The (11-20) surface of Li<sub>3</sub>YAs<sub>2</sub> [P-3m1] (12.6 Å thick layer) was studied in HSEsol, where its CBM depth below vacuum equals 3.02 eV.
The (110) surface of TiSnS<sub>4</sub> [Imma] (7.5 Å thick layer) was studied in r2SCAN, where its CBM depth below vacuum equals 5.51 eV.
Within HSE06, the (010) surface of NaSnF2Br [P21/m] (4.0 Å film) is found to have a CBM depth below vacuum of 1.58 eV.
The (001) surface of KTiPSe<sub>5</sub> [C2/m] (13.1 Å thick layer) was studied in HISS, where its CBM depth below vacuum equals 4.20 eV.